Calculated properties

Compound	Symmetry	System	Theory	Remark	Result
AlAuNi₂Sb₂	R3m	-3.6% biaxial strain parallel to (0001)	PBE	-	N(E) within ~0.2 eV of E_F 0.366 states/eV per atom
L12 Ag₃In	-	-	PBE	doubtful	N(E) within ~0.2 eV of E_F 0.316 states/eV per atom
MgAg2In	Fm-3m	on the lattice of LiAg2In	PBEsol	-	N(E) within ~0.2 eV of E_F 0.193 states/eV per atom; mean Fermi velocity ⟨v_F⟩ 14.55 10⁵ m/s; direction-averaged ω_p 7.788 eV; orientationally averaged ρλ figure of merit 11.55 10⁻¹⁶ Ω m²
CInV₂	P6₃/mmc	-1.5% axial strain in the [11̄00] direction	PBE	-	N(E) within ~0.2 eV of E_F 0.648 states/eV per atom; total energy per atom referenced to zero strain 2.367 meV/atom; σ (uniaxial, tension positive) -4.079 GPa
ordered Ta₀.₅Nb₀.₅Cr₂	F4̄3m	-	vdW-DF-C09	-	N(E) within ~0.2 eV of E_F 1.014 states/eV per atom
Cd4S3Se	R-3m	at 1.5 GPa	PBEsol	doubtful	N(E) within ~0.2 eV of E_F 0.097 states/eV per atom
TiMoC	P3m1	+2.4% biaxial strain in the (10-10) plane	PBE	doubtful: the cells may differ in a second way, such as a distortion that only some of them made, so their differences needn't come from the stated change	N(E) within ~0.2 eV of E_F 0.498 states/eV per atom; mean Fermi velocity ⟨v_F⟩ 2.720 10⁵ m/s; total energy per atom referenced to zero strain 9.995 meV/atom; avg. in-plane stress (+ = tension) 7.336 GPa
C11b tungsten disilicide	-	-	r²SCAN	-	N(E) within ~0.2 eV of E_F 0.069 states/eV per atom
Sr2TiNbO6	P4/mmm	+0.8% biaxial strain in the (100) plane	PBE	-	N(E) within ~0.2 eV of E_F 0.207 states/eV per atom; total energy per atom referenced to zero strain 1.889 meV/atom; avg. in-plane stress (+ = tension) 2.809 GPa
ordered HfGe₀.₅Si₁.₅	C2	-	PBE	-	N(E) within ~0.2 eV of E_F 0.305 states/eV per atom
CuAl₂ (copper dialuminide)	I4/mmm	+1.2% biaxial strain parallel to (001)	PBEsol	-	N(E) within ~0.2 eV of E_F 0.360 states/eV per atom; mean Fermi velocity ⟨v_F⟩ 11.28 10⁵ m/s; total energy per atom referenced to zero strain 2.226 meV/atom; avg. in-plane stress (+ = tension) 2.177 GPa
NTaV	P3m1	using the TaNbN cell parameters	revPBE	-	N(E) within ~0.2 eV of E_F 0.562 states/eV per atom; mean Fermi velocity ⟨v_F⟩ 4.034 10⁵ m/s
delta-titanium hydride	-	-	r²SCAN	-	N(E) within ~0.2 eV of E_F 0.555 states/eV per atom; mean Fermi velocity ⟨v_F⟩ 1.968 10⁵ m/s
AlAsNb₂S₄	P3̄m1	-	LAK	doubtful	N(E) within ~0.2 eV of E_F 0.153 states/eV per atom
B31 nickel monosilicide	-	-	SCAN	-	N(E) within ~0.2 eV of E_F 0.240 states/eV per atom
Be3Cu	C2/m	-2% biaxial strain in the (010) plane	LDA	-	N(E) within ~0.2 eV of E_F 0.148 states/eV per atom; total energy per atom referenced to zero strain 3.651 meV/atom; avg. in-plane stress (+ = tension) -3.492 GPa